Compound	System	Method	Lowest harmonic wavenumber [cm-1]
gaseous Ti(C12H23P)2Cl4 (C12H23P has SMILES C1CCC(PC2CCCCC2)CC1)	from the crystal with space group P21/c, 2 formula units per primitive cell	rev-vdW-DF2	17
gaseous Ti(C4H12AsClN2)(NMe2)Cl3 (C4H12AsClN2 has SMILES CN(C)[As](Cl)N(C)C)	from the crystal with space group P21/c, 4 formula units per primitive cell	rev-vdW-DF2	51